Simulation summary

According to r2SCAN+rVV10, the reaction Si-O + NH3 → Si-NH2 + H-O of one molecule with one Si-O bond in B- and P-doped silica glass with B:P:Si = 3:2:14 (simulated as Si28B6P4O75) (at one 1.65 Å bond picked for a low product, with the attacked Si bonded to 4 O, and the leaving O to 1 P and 1 Si at an angle of 137° to the bond, in the product) (remark: the glass is a bond-switching model) has a Bader charge of the attacked Si of 3.24 e, a Bader charge of the leaving O of -1.47 e, a Bader charge of the molecule's N of -1.67 e and a Bader charge of the transferred H of 0.70 e.
According to r2SCAN+rVV10, the reaction Si-CH3 + H2O → Si-OH + CH4 of one molecule with one Si-CH3 bond in amorphous hydrogenated silicon carbonitride (a-SiCN:H) containing 39 at.% hydrogen (Si36N22C28H54 model) (at one 1.85 Å bond picked for a low product, with the attacked Si bonded to 2 N and 2 C, and the leaving C to 3 H and 1 Si at angles of 108°, 110° and 114° to the bond, at the transition state) (remark: the glass is a bond-switching model) has a Bader charge of the attacked Si of 2.99 e, a Bader charge of the leaving C of -0.57 e, a Bader charge of the molecule's O of -1.35 e and a Bader charge of the transferred H of 0.50 e.
According to r2SCAN+rVV10, the reaction Si-CH3 + H2 → Si-H + CH4 of one molecule with one Si-CH3 bond in p-OSG (SiCOH) with 2 CH3 per 3 Si (cell composition Si27C18O45H54) (at one 1.84 Å bond picked for a low transition state, with the attacked Si bonded to 3 O and 1 C, and the leaving C to 3 H and 1 Si at angles of 110°, 111° and 111° to the bond, with the molecule beside it, before it reacts) (remark: the glass is a bond-switching model) has a Bader charge of the attacked Si of 3.15 e, a Bader charge of the leaving C of -0.76 e, a Bader charge of the molecule's attacking H of 0.00 e and a Bader charge of the transferred H of 0.00 e.
At the r2SCAN+rVV10 level, the reaction Si-O + H2 → Si-H + H-O of one molecule with one Si-O bond in a-SiO2 (at one 1.63 Å bond picked as typical, with the attacked Si bonded to 4 O, and the leaving O to 2 Si at an angle of 128° to the bond, before the molecule comes) (remark: a learned potential made the glass) shows a Bader charge of the attacked Si of 3.26 e and a Bader charge of the leaving O of -1.64 e.